Computed values

| formula | symmetry | system | theory | remark | result |
|---|---|---|---|---|---|
| BaSi2O5 | Pnma | self-trapped electron | r2SCAN meta-GGA | - | trapping energy 0.06 eV; level below conduction band 3.04 eV; distortion energy 2.98 eV |
| Ag2CdZn3Ga2S8 | P1 | self-trapped hole | r2SCAN meta-GGA | no self-trapped carrier was found | trapping energy 0.00 eV |
| KLi2AsSe4 | I-42m | self-trapped electron | r2SCAN+rVV10 | no self-trapped carrier was found | trapping energy 0.00 eV |
| Cs1 S4 Si1 Sm1 | P212121, No. 19 | self-trapped hole polaron | r2SCAN+rVV10 | - | trapping energy 0.36 eV; level above valence band 1.59 eV; distortion energy 1.23 eV; hopping barrier 0.15 eV |
| O5 Sn2 Zn1 | Cmcm, No. 63 | self-trapped electron polaron | r2SCAN meta-GGA | no self-trapped carrier was found | trapping energy 0.00 eV |
| γ-MnP4 | - | self-trapped electron polaron | r2SCAN meta-GGA | - | trapping energy 0.05 eV; level below conduction band 0.28 eV; distortion energy 0.23 eV |
| scheelite-type ScVO4 | - | self-trapped electron polaron | r2SCAN meta-GGA | - | trapping energy 0.53 eV; level below conduction band 1.22 eV; distortion energy 0.69 eV; hopping barrier 0.21 eV |
| Bi4 P6 Se18 | P-1, No. 2 | self-trapped electron polaron | r2SCAN+rVV10 | - | trapping energy 0.04 eV; level below conduction band 0.46 eV; distortion energy 0.42 eV |
| As2 Ba3 O8 | R-3m, No. 166 | self-trapped electron polaron | r2SCAN meta-GGA | - | trapping energy 0.97 eV; level below conduction band 3.49 eV; distortion energy 2.52 eV; hopping barrier 0.97 eV |
| Sb1 Sc1 Se3 | P21/m, No. 11 | self-trapped electron polaron | r2SCAN+rVV10 | no self-trapped carrier was found | trapping energy 0.00 eV |
| Be1 Cu2 Se4 Si1 | I-42m, No. 121 | self-trapped hole polaron | r2SCAN meta-GGA | no self-trapped carrier was found | trapping energy 0.00 eV |
| Cd2GeP4 | Pnma | self-trapped electron | r2SCAN meta-GGA | no self-trapped carrier was found | trapping energy 0.00 eV |